Simulation summary

Compound & Space group & System & Theory & Remark & Result \\
\hline
monoclinic ZrO$_{2}$ & P2$_{1}$/c, no. 14 & pair made of Nb incorporated on the Zr sublattice and Ge incorporated on the Zr sublattice, charge -2, spin 1/2, about C1 symmetry, nucleus: Nb with 7 O at 2.00 to 2.28 Å, part of the defect and with the most spin & HSE06 & transition-metal guests' couplings missed their lab check; much of the isotropic part may be the PAW potential's error; the PAW potential put a test molecule's isotropic part far off; the orbital term is left out, and may be large & ⁹³Nb principal hyperfine coupling constant of smallest magnitude -82.4 MHz; ⁹³Nb principal hyperfine coupling constant of intermediate magnitude -236 MHz; largest-magnitude principal value of the ⁹³Nb hyperfine tensor -447 MHz; core contribution to the ⁹³Nb Fermi contact term -48.4 MHz \\
NbN & Fm-3m & in tension along [211], other stresses relaxed & r²SCAN & in r2SCAN the structure is unstable, or nearly so, even before it's strained & transverse strain ε$_{⊥}$ orthogonal to [01$\bar{1}$] and the load under an applied tensile strain of 15% -7.1 %; transverse strain ε$_{⊥}$ orthogonal to [01$\bar{1}$] and the load under an applied tensile strain of 17.5% -8.0 %; transverse strain ε$_{⊥}$ orthogonal to [01$\bar{1}$] and the load under an applied tensile strain of 20% -8.7 %; transverse strain ε$_{⊥}$ orthogonal to [01$\bar{1}$] and the load under an applied tensile strain of 22.5% -9.4 %; transverse strain ε$_{⊥}$ orthogonal to [01$\bar{1}$] and the load under an applied tensile strain of 25% -9.8 %; transverse strain ε$_{⊥}$ orthogonal to [01$\bar{1}$] and the load under an applied tensile strain of 26.2% -9.9 % \\
Ni at the coincidence interface of Rh(111) with Ti(0001) & - & one solute atom per 1.00 nm², matched at 16:13 surface cells, rotated by 13.9°, Ti strained by 1.6% and 1.6% & RPBE & the same calculation in r2SCAN missed its lab check; an idealized interface, with no sites tried inside the Ti; a lower structure may exist; the conductor would break within itself first & Rice-Wang change in work of separation per solute atom, solute on the Rh fracture surface (negative if embrittling) 0.06 eV \\
single Pb atom adsorbed on monolayer 1T-HfS$_{2}$ & - & - & rev-vdW-DF2 & the same calculation in r2SCAN+rVV10 missed its lab check on metal adatoms & adsorption energy relative to the free atom (negative = bound) -2.246 eV \\
conversion of adsorbed CH$_{3}$CH$_{2}$OH to adsorbed CH$_{3}$CH$_{2}$O plus adsorbed hydrogen on Ru(0001) covered beforehand by 1.3 hfac per nm² & - & 1.59 nm² cell, hfac: hexafluoroacetylacetonate & harmonic transition-state theory on RPBE//rev-vdW-DF2 & the barrier may be too high, as the path starts above the reactants' lowest state; any barrier to entering the layer is left out & log10 of the reactive sticking probability at 300 °C, assuming no blocking by the layer -10.5 \\
a Si dangling bond (backed by three N) with added Br near the interface of SiO2 on Si3N4 & - & 6.8 Å into the amorphous Si3N4 from interface 1 & TASK & one site in one model; one charge is only metastable; the glass itself may hold the carrier; a lower structure may be missing; the same calculation in HSE06 missed its lab check & +1/0 trap level above the valence band edge of amorphous Si$_{3}$N$_{4}$ -0.17 eV \\
surface-fluorinated bixbyite In$_{2}$O$_{3}$(111) (3.4 F_br/nm²) & - & C atom (in C5HF6O2; bonded to H and 2 C) of reacted hexafluoroacetylacetone (enol) (split into C5HF6O2 (on In) and H (on O)), coverage 0.56 per nm² & HSE06 ΔSCF on r2SCAN+rVV10 geometries & not checked against measurements; other products may be lower & C 1s XPS chemical shift with respect to gaseous hfacH (C bonded to H and 2 C) -1.36 eV \\
β-Si3N4(0001) with 6.0 NH2 and 6.0 NH per nm² & - & N atom (in C6H18N3Si; bonded to 2 C and Si; one of 3 alike) of the adsorbed product of the step N-H* + SiH(NMe2)3 → N-Si(NMe2)3* + H2, coverage 0.67 per nm² & r2SCAN+rVV10 & the product may have lower forms & N-C bond distance 1.45 Å; N-Si bond distance 1.73 Å; height z (z = 0 at the top heavy atom of the adsorbate-free surface) 2.6 Å \\
cubic Y$_{2}$O$_{3}$ & - & yttrium–oxygen divacancy, charge -2, spin 1/2, on the Y site with 6 O at a mean 2.28 Å, about C1 symmetry, nucleus: O with 4 Y at 2.22 to 2.34 Å, 4.29 Å from the atom with the most spin & r2SCAN on HSE06 geometries & in a test radical the isotropic part was over 25% off the all-electron value & isotropic hyperfine parameter a for ¹⁷O -12.6 MHz; ¹⁷O dipolar hyperfine coupling T (A∥ = a$_{iso}$ + 2T) -2.84 MHz \\
gaseous SiI(OMe)2 & - & name: iododimethoxosilicon & G0W0@ωB97X-D3(BJ)//ωB97X-D3(BJ) & not checked against measurements & electron binding energy of occupied level 13, numbered downward from the highest with degenerate levels taken together 16.1 eV; electron binding energy of occupied level 14, numbered downward from the highest with degenerate levels taken together 16.1 eV; electron binding energy of occupied level 15, numbered downward from the highest with degenerate levels taken together 16.8 eV; electron binding energy of occupied level 16, numbered downward from the highest with degenerate levels taken together 18.0 eV; electron binding energy of occupied level 17, numbered downward from the highest with degenerate levels taken together 21.1 eV; electron binding energy of occupied level 18, numbered downward from the highest with degenerate levels taken together 21.4 eV \\
PbZrO3 & Pbam & Ru on Zr's site, with the pure elements as reservoirs & HSE06 & a hybrid suits this metal reservoir poorly; not checked against measurements & formation energy ΔE$_{f}$ with the Fermi level at the center of the bandgap 7.94 eV; favored charge state for the Fermi level at the gap center 0.00 e; defect formation energy ΔH$_{D}$,q (q = +3, E$_{F}$ = E$_{V}$) 6.20 eV; defect formation energy ΔH$_{D}$,q (q = +2, E$_{F}$ = E$_{V}$) 6.25 eV; defect formation energy ΔH$_{D}$,q (q = +1, E$_{F}$ = E$_{V}$) 6.53 eV; defect formation energy ΔH$_{D}$,q (q = 0, E$_{F}$ = E$_{V}$) 7.94 eV \\
Si(100)-(2×1):H with one H bonded to each Si of every dimer & - & band of the O-C stretch of CH3 bonded to O (the lower in wavenumber of 2 such; one mode per cell) at the reacting site after the step Si-H* + Hf(OMe)4 → Si-Hf(OMe)3* + MeOH, 1.2 nm² cell & rev-vdW-DF2 & the product may have lower forms & ⟨d⟩ of the stretching bonds 1.406 Å \\
first intermediate in the aqueous cleavage of the Si-N bond of SiF$_{3}$-NHBH$_{2}$ (a cluster model of SiBN) by acid hydrolysis with H$_{3}$O⁺ & - & 3 further explicit waters, etchant at 1 mol/L, associative path; at this point: adduct & ωB97M-V/SMD//B3LYP-D4 & - & WBI of the Si–N bond to the leaving group 0.71; partial charge on the central Si from IAO population analysis 2.02 e; IAO atomic charge on the departing N atom -0.97 e; Wiberg bond order of the new Si–O bond 0.41 \\
a shorted capacitor of wurtzite AlN (0001) between Pt(111) electrodes & - & 8 cation planes thick, fcc Pt strained to fit the film, abrupt single-domain model, with 1/3 N removed and 1/3 O added for each outermost cation at its top interface, polarized toward the top interface & TASK on r2SCAN+rVV10 geometries & the same calculation in HSE06 missed its lab check; an electrode reconstructed & n-type Schottky barrier with polarisation pointing away from the interface 4.38 eV; Schottky barrier for electrons Φ$_{Bn}$ (P toward the contact) 3.50 eV; hole Schottky barrier height with polarization pointing away from the interface 1.60 eV; Schottky barrier for holes Φ$_{Bp}$ (P toward the contact) 2.49 eV \\
α-cristobalite SiO2(101) with 4.9 single silanols per nm² & - & band of the Si-O stretch of OH bonded to Si (mixed with the motion of the slab's own bonds; 2 modes per cell) at the reacting site before the step O-HfCl3* + iPrOH → O-HfCl2(OiPr)* + HCl (earlier: HfCl4 binds at O-H and loses Cl as HCl), 1.6 nm² cell & GGA-PBEsol & such values missed their lab check in r2SCAN+rVV10 & mean harmonic wavenumber weighted by IR intensity 969 cm⁻¹ \\
bare rutile SnO2(110) & - & reaction Sn* + 4 Htfac(g) → Sn vacancy holding 4 H + Sn(tfac)4(g) (tfac = trifluoroacetylacetonate) at a top Sn atom (originally bonded to 5 O), 1.29 nm² cell & r2SCAN+rVV10 & this method missed its lab check on which materials etch; sensitive to the slab's thickness & ΔE$_{overall}$ per atom removed -1.77 eV \\
4H-SiC & P63mc & C on Si's site next to P on Si's site, in its lowest form at each charge & HSE06 & not checked against measurements & P$_{min}$ (q = -1, E$_{F}$ at VBM), lowest principal value of the elastic dipole tensor P$_{ij}$ (P > 0 for expansion) -18.3 eV; middle principal elastic dipole moment at charge -1, Fermi level at VBM (sign convention: positive expands the crystal) -15.2 eV; P$_{max}$(q = -1, E$_{F}$ = E$_{VBM}$), largest eigenvalue of the elastic dipole tensor (positive = expansion) 3.2 eV \\
a-In-Ga-O (cation ratio In:Ga = 1:1) & - & O atom (bonded to 3 Ga; 3.21 Å from the defect) at an O vacancy holding two H (charge 0; as two H on metals; the missing O was bonded to 2 In and 1 Ga; nearest metals Ga at 1.7 Å, In at 2.2 Å, In at 2.2 Å, In at 3.6 Å and Ga at 3.7 Å) & r²SCAN & such values missed their lab check; a learned potential made the glass & ¹⁷O QCC (C_Q) 5.73 MHz; electric-field-gradient (EFG) asymmetry η 0.08 \\
HfSiO4 & I41/amd & La on Hf's site next to Ti on Hf's site, charge +1, spin 1, about C1 symmetry, nucleus: Hf with 8 O at 2.04 to 2.29 Å, 8.56 Å from the atom with the most spin & r2SCAN on HSE06 geometries & the isotropic part lacks core polarization & isotropic component of the ¹⁷⁷Hf hyperfine tensor -8.02 MHz; dipolar ¹⁷⁷Hf hyperfine coupling constant T (A∥ = a$_{iso}$ + 2T) -0.27 MHz \\
gaseous Zr(NMe2)4 & - & name: tetrakis(dimethylamido)zirconium (TDMAZ) & G0W0@ωB97X-D3(BJ)//ωB97X-D3(BJ) & not checked against measurements & electron binding energy of occupied level 7, numbered downward from the highest with degenerate levels taken together 14.7 eV; electron binding energy of occupied level 8, numbered downward from the highest with degenerate levels taken together 15.1 eV; electron binding energy of occupied level 9, numbered downward from the highest with degenerate levels taken together 15.3 eV; electron binding energy of occupied level 10, numbered downward from the highest with degenerate levels taken together 15.7 eV; electron binding energy of occupied level 11, numbered downward from the highest with degenerate levels taken together 19.5 eV; electron binding energy of occupied level 12, numbered downward from the highest with degenerate levels taken together 22.5 eV \\
a-Ga-Zn-O (cation ratio Ga:Zn = 1:2) & - & O atom (bonded to 1 Ga and 2 Zn; 2.71 Å from the defect) at an O vacancy with one H 2.1 Å away (charge +1; as H on metal; the missing O was bonded to 3 Ga; the metals nearest to the vacant site are Ga at 1.9 Å, Ga at 2.2 Å, Ga at 2.4 Å, Zn at 2.6 Å and Zn at 2.7 Å) & r²SCAN & not checked against measurements; a learned potential made the glass; without the cell's charged background, about 0.2 eV higher per unit of positive charge; with the core hole its sign may differ & O 1s binding energy shift in the initial-state approximation, relative to the O mean in the pristine film -0.32 eV; initial-state O 1s core-level binding energy shift relative to the same atom in the defect-free structure 0.17 eV \\
a-In-Zn-O (cation ratio In:Zn = 1:2) & - & Zn atom (bonded to 4 O; to 5 O without the defect; 3.76 Å from the defect) at an O vacancy with one H 2.9 Å away (charge -1; as H on metal; the missing O was bonded to 4 Zn; the metals nearest to the vacant site are Zn at 1.5 Å, Zn at 1.6 Å, Zn at 1.8 Å, Zn at 2.3 Å and Zn at 3.2 Å) & LAK on r2SCAN geometries & such values missed their lab check; a learned potential made the glass; it may ionize in a larger cell; metals trap two of the electrons, and in HSE06 such forms are almost never as stable as charge +1 & zinc-67 quadrupolar coupling C_Q -13.4 MHz \\
a-In-Zn-O (cation ratio In:Zn = 1:1) & - & nearest metal to an H on metal at an O vacancy holding two H (charge 0) & r²SCAN & such values missed their lab check; a learned potential made the glass; some sites aren't minima in HSE06; some sites include a lasting rearrangement of the glass & zinc-67 quadrupolar coupling magnitude C_Q averaged across 5 sites where the atom is zinc 21.0 MHz; lower end of the range of ⁶⁷Zn C_Q magnitudes across 5 sites occupied by zinc 10.1 MHz; greatest magnitude of C_Q = e²qQ/h for ⁶⁷Zn among 5 sites where the species is Zn 33.0 MHz; 1σ dispersion in the magnitude of C_Q (e²qQ/h) for ⁶⁷Zn over 5 zinc sites 8.3 MHz \\
Si$_{0.5}$Ge$_{0.5}$(100)-(2×1):H surface (initially one H per dimer atom) with HCl added at a coverage of 3.3 nm⁻² & - & recoil ejection of H from the surface, kick along the outward normal to the H atom, which has 1 H-Ge bond to the surface and lies 2.10 Å below the highest atom, 1.22 nm² cell at 0 K, one trajectory after a recoil of 3.337 eV & r2SCAN molecular dynamics & - & magnetic moment from the spin density inside the H's atomic spheres at a simulation time of 2.26 fs 0.00 Bohr magnetons; magnetic moment from the spin density inside the H's atomic spheres at a simulation time of 5.26 fs 0.00 Bohr magnetons; magnetic moment from the spin density inside the H's atomic spheres at a simulation time of 9.77 fs 0.33 Bohr magnetons; magnetic moment from the spin density inside the H's atomic spheres at a simulation time of 16.15 fs 0.36 Bohr magnetons; magnetic moment from the spin density inside the H's atomic spheres at a simulation time of 24.37 fs 0.38 Bohr magnetons \\